Computed values

DFT-r2SCAN predicts that AgIn4Ga (I4/mcm) has a reflectance at 450 nm of 86 %, a reflectance at 550 nm of 85 %, a reflectance at 633 nm of 84 % and a reflectance at 650 nm of 85 %.
DFT-r2SCAN gives Y2HfPt4Ga3 (P-4m2) a reflectance at 450 nm of 43 %, a reflectance at 550 nm of 49 %, a reflectance at 633 nm of 49 % and a reflectance at 650 nm of 50 %.
DFT-r2SCAN gives LaPd2Ag (Pmmn) a reflectance at 450 nm of 42 %, a reflectance at 550 nm of 44 %, a reflectance at 633 nm of 44 % and a reflectance at 650 nm of 46 %.
DFT-r2SCAN gives Al3Pd2Gd (P6/mmm, no. 191) a reflectance at 450 nm of 39 %, a reflectance at 550 nm of 45 %, a reflectance at 633 nm of 48 % and a reflectance at 650 nm of 49 %.